Calculated properties

crystal; space group; functional; result
CsNaS; P4/nmm; GW (G0W0@PBE); calculated E_gap 3.79 eV
trigonal ordered BiTe0.5Se0.5; P3m1; optB88-vdW; formation energy from the elements -0.27 eV atom⁻¹